Calculated properties

r2SCAN run on cubic zirconium nitride (Fm-3m, #225), sheared along [001] on (110), cell otherwise free to relax finished: energy increase ΔE relative to the unsheared crystal at 1.4% shear strain = 0.9 meV atom⁻¹, energy increase ΔE relative to the unsheared crystal at 3.5% shear strain = 5.9 meV atom⁻¹, energy increase ΔE relative to the unsheared crystal at 7% shear strain = 23.6 meV atom⁻¹, energy increase ΔE relative to the unsheared crystal at 10.5% shear strain = 54.1 meV atom⁻¹, energy increase ΔE relative to the unsheared crystal at 14% shear strain = 98.0 meV atom⁻¹, energy increase ΔE relative to the unsheared crystal at 17.5% shear strain = 155.3 meV atom⁻¹
r2SCAN run on germanium (Fd-3m, #227), ordered alloy formed by replacing 1 out of every 32 Ge atoms with Si, electrically neutral I-43m cell of Ge31Si, tensile test along [111], fully relaxed apart from the imposed strain finished: stored elastic energy at 1% elongation = 1.1 meV atom⁻¹, stored elastic energy at 2.5% elongation = 6.6 meV atom⁻¹, stored elastic energy at 5% elongation = 25.4 meV atom⁻¹, stored elastic energy at 7.5% elongation = 54.4 meV atom⁻¹, stored elastic energy at 10% elongation = 91.7 meV atom⁻¹, stored elastic energy at 12.5% elongation = 135.9 meV atom⁻¹